First-principles data

Within DFT-r2SCAN, a free-standing wire, 0.8 nm across and running along [2-1-10], of hexagonal Ru [No. 194] (10 atoms per repeat) (remark: not checked against measurements; magnetic here, unlike the bulk, perhaps spuriously) is found to have an energy per atom relative to the bulk crystal at 0 K of 1.420 eV/atom and an excess energy normalized by the nominal surface area at 0 K of 3.35 J m-2. Within PBEsol on rescaled r2SCAN geometries, a freestanding 1.8-nm-thick (111)-oriented thin film of cubic Al1 Rh1 [No. 221] (21 atomic layers, both faces Al-terminated) (remark: not checked against measurements) is found to have an energy per atom relative to the bulk crystal at 0 K (excess atoms referenced to Al metal) of 0.151 eV/atom and an excess energy normalised by nominal surface area (T = 0 K, extra atoms referred to aluminum metal) of 1.66 J m-2.